DFT results

ScTiC2 (P63/mmc) was studied in r2SCAN, where its ratio of absorption cross-section to particle volume for a small sphere suspended in water at wavelengths of 400 to 700 nm equals 15 μm²/μm³ and its ratio of absorption cross-section to particle volume for a small sphere suspended in water at wavelengths of 700 to 1350 nm equals 8.4 μm²/μm³.
Au2Se (P4/nmm) was studied in r2SCAN+rVV10, where its K/G equals 2.60, its longitudinal sound velocity equals 2.18 km s⁻¹, its transverse sound velocity equals 1.10 km s⁻¹, its average sound velocity equals 1.23 km s⁻¹, its Debye temperature θD equals 127 K and its minimum phonon thermal conductivity equals 0.29 W/mK.
Within r2SCAN, ordered TiFePtGa0.5Al0.5 (P-4m2) is found to have a DOS at the Fermi level (SOC included) of 0.33 per eV per atom.
Mg5InSn3 (P63/mcm) was studied in r2SCAN, where its average net Bader charge per Mg atom equals 1.48 e, its average net Bader charge per In atom equals -0.70 e and its average net Bader charge per Sn atom equals -2.24 e.
Ba2Pt2In3Sn (Cm) was studied in r2SCAN, where its Pt–Sn nearest-neighbor distance equals 2.75 Å, its Pt–In nearest-neighbor distance equals 2.78 Å and its Ba–Pt nearest-neighbor distance equals 3.36 Å.
Cu2P3O10 (P21/m) was studied in r2SCAN, where its rigidity modulus equals 45.7 GPa, its elastic modulus equals 118 GPa, its Poisson's ratio σ equals 0.29, its density equals 3.76 g cm⁻³, its hydrostatic bulk modulus equals 85.9 GPa and its universal anisotropy index (5G_V/GR + KV/KR − 6) equals 1.4.
Within r2SCAN+rVV10 shifted to the HSE06 gap, Br2F5 (P-1) is found to have a theoretical blueshift of the absorption onset from the bandgap of 0.02 eV, a direct absorption onset at α = 10 μm⁻¹ of 2.52 eV, an α_direct at λ = 589 nm of 0.00 per μm and an ideal PCE at 0.5 μm absorber thickness (direct transitions only) of 11.2 %.
Within r2SCAN+rVV10, MgSb2Se4 (C2/m) is found to have an electron DOS mass mde of 0.31 m_e, an effective density of states in the conduction band at room temperature of 4.3e+18 cm⁻³, an E_CB2 − E_CB1 of 0.96 eV, an effective hole mass of 0.69 m_e, an effective hole mass for density of states calculations of 1.1 m_e and an effective valence band density of states (300 K) of 2.9e+19 cm⁻³.
Within r2SCAN+U+rVV10, Tl3AgMn2Cl8 (P-3m1) is found to have a me* in the ab plane of 1.7 m_e and a c-axis electron effective mass of 0.86 m_e.
ZnScGaO4 (Imma) was studied in r2SCAN, where its Sc NQCC (absolute value) equals 12.2 MHz, its highest NQR transition frequency for Sc equals 2.39 MHz, its principal EFG component Vzz at the Ga site equals 1.00 ×10²¹ V/m², its asymmetry parameter of the electric field gradient at Ga equals 0.04, its Ga NQCC (absolute value) equals 4.15 MHz and its highest NQR transition frequency for Ga equals 2.08 MHz.
CuHgSBr (Pmma) was studied in r2SCAN+rVV10, where its hydrostatic pressure coefficient of the energy gap equals 81.3 meV/GPa, its theoretical bandgap volume deformation potential αV equals -3.81 eV, its theoretical direct-gap volume deformation potential aV equals -3.94 eV and its hydrostatic bulk modulus equals 46.8 GPa.
Within r2SCAN, Sc4Rh3Pd (P4/mmm) is found to have an unscreened Drude plasma energy of 4.71 eV, an unscreened plasma energy (minimum over polarisation directions) of 3.79 eV, a lowest plasmon energy ħω_pl of 10.84 eV, a plasmonic quality factor −ε1/ε2 at 633 nm of 0.49, a solar absorptance of an opaque sample of 40 % and a VLT (10 nm film) of 48 %.
Within r2SCAN+rVV10, C15H24CrN3 (R3) is found to have an electron band mass of 21.00 m_e.
MgPd4Ag3 (I4/mmm) was studied in r2SCAN, where its (ρλ)_max (worst transport axis) equals 16.1 ×10⁻¹⁶ Ω m².
CeHTe (P-6m2) was studied in r2SCAN, where its Ce–H nearest-neighbor distance equals 2.41 Å and its Ce–Te nearest-neighbor distance equals 3.27 Å.
LiSrTiF6 (Cc) was studied in r2SCAN+U, where its Ti–F nearest-neighbor distance equals 1.94 Å, its Li–F nearest-neighbor distance equals 2.00 Å and its Sr–F nearest-neighbor distance equals 2.42 Å.
Within r2SCAN+rVV10, BaHfSb2 (R-3m) is found to have a reflectance at 450 nm of 38 %, a reflectance at 550 nm of 34 %, a reflectance at 633 nm of 42 % and a reflectance at 650 nm of 43 %.
Na3Sr3Sb2P (P-62m) was studied in r2SCAN+SOC, where its valence-band spin splitting Δv equals 0.00 meV and its conduction-band spin splitting Δc equals 0.00 meV.
rock-salt CaPo was studied in r2SCAN+rVV10, where its K/G equals 1.54, its longitudinal sound velocity equals 3.38 km s⁻¹, its transverse sound velocity equals 1.99 km s⁻¹, its average sound velocity equals 2.21 km s⁻¹, its Debye temperature θD equals 202 K and its minimum phonon thermal conductivity equals 0.39 W/mK.
(H3O)BF4 (P-1) was studied in r2SCAN+rVV10, where its energy above the hull (EAH) equals 0.0 meV per atom, its cohesive energy equals 4.36 eV/atom and its density equals 2.27 g cm⁻³.
Within r2SCAN+rVV10, LaBi2Sb (P4/mmm) is found to have a La-5d N(EF) per eV per La atom of 0.44, a La-4f N(EF) per eV per La atom of 0.17, a Bi-6s N(EF) per eV per Bi atom of 0.040, a Bi-6p N(EF) per eV per Bi atom of 0.51, a Sb-5s N(EF) per eV per Sb atom of 0.033 and a Sb-5p N(EF) per eV per Sb atom of 0.51.
Within r2SCAN, Mg2FeCoGe2 (Ibam) is found to have a rigidity modulus of 49.8 GPa, an elastic modulus of 124 GPa, a Poisson's ratio σ of 0.25, a density of 5.35 g cm⁻³, a hydrostatic bulk modulus of 81.7 GPa and a universal anisotropy index (5G_V/GR + KV/KR − 6) of 0.06.
Within HSE06, BaAmO3 (C2/c) is found to have a theoretical min. direct gap of 2.68 eV.
TaNbMo3 (C2/m) was studied in r2SCAN, where its Nb NQCC (absolute value) equals 9.28 MHz and its highest NQR transition frequency for Nb equals 1.47 MHz.
Within r2SCAN, Sc2Ir5SiB2 (P4/mbm) is found to have a principal EFG component Vzz at the Sc site of 2.13 ×10²¹ V/m², an asymmetry parameter of the electric field gradient at Sc of 0.36, a Sc NQCC (absolute value) of 11.3 MHz, a highest NQR transition frequency for Sc of 2.40 MHz, a principal EFG component Vzz at the Si site of 1.80 ×10²¹ V/m² and an asymmetry parameter of the electric field gradient at Si of 0.00.
HfI3 (P63/mcm) was studied in r2SCAN+rVV10, where its principal EFG component Vzz at the Hf site equals -23.9 ×10²¹ V/m², its asymmetry parameter of the electric field gradient at Hf equals 0.00, its Hf NQCC (absolute value) equals 1950 MHz, its highest NQR transition frequency for Hf equals 418 MHz, its principal EFG component Vzz at the I site equals -19.4 ×10²¹ V/m² and its asymmetry parameter of the electric field gradient at I equals 0.90.
Sc4CoPt2Zn (R-3m) was studied in r2SCAN, where its formation energy per atom equals -0.9 eV/atom.
TlMn2InBr8 (C2/m) was studied in r2SCAN+U+rVV10, where its atomic volume equals 32 Å³ per atom.
Ba2AgAu3As4 (P-4m2) was studied in r2SCAN, where its real permittivity ε′ at 633 nm equals 3.5 and its ε″(633 nm) equals 10.
Ag14AlSi (Amm2) was studied in r2SCAN, where its atomic volume equals 17 Å³ per atom.
Within r2SCAN+U, Sr2UO4 (Pbam) is found to have a valence-band separation Ev1 − Ev2 within the VBM spin channel of 0.00 eV.
Ba3HfS5 (I4/mcm) was studied in r2SCAN+rVV10 shifted to the HSE06 gap, where its RI (long-wavelength limit) equals 2.29, its ion-clamped dielectric constant equals 5.25, its index of refraction at 589 nm equals 2.43, its birefringence Δn at long wavelengths equals 0.023, its optical anisotropy Δn (589 nm) equals 0.030 and its direct absorption onset at α = 1 μm⁻¹ equals 3.06 eV.